- CsAgNpS3 (space group Cmcm): r²SCAN+rVV10 shifted to the HSE06 gap zero-frequency electronic refractive index 2.39, high-frequency dielectric constant 5.69, refractive index at 589 nm 2.79, static electronic birefringence 0.307, birefringence value (Δn) at λ = 589 nm 0.703, direct optical absorption onset E_onset at 1 μm⁻¹ 2.08 eV
- TlLa(CO3)2 (space group C2/c): r²SCAN shifted to the HSE06 gap zero-frequency electronic refractive index 1.78, high-frequency dielectric constant 3.18, refractive index at 589 nm 1.81, static electronic birefringence 0.137, birefringence value (Δn) at λ = 589 nm 0.146, Abbe number (νd) 41
- KSeBr₃ (space group P2₁/m): r²SCAN+rVV10 shifted to the HSE06 gap zero-frequency electronic refractive index 2.34, high-frequency dielectric constant 5.48, refractive index at 589 nm 2.61, static electronic birefringence 0.694, birefringence value (Δn) at λ = 589 nm 0.949, Abbe number (νd) 5.5
- RbPrC₂O₆ (space group C2/c): r²SCAN shifted to the HSE06 gap zero-frequency electronic refractive index 1.64, high-frequency dielectric constant 2.68, refractive index at 589 nm 1.65, static electronic birefringence 0.114, birefringence value (Δn) at λ = 589 nm 0.119, Abbe number (νd) 57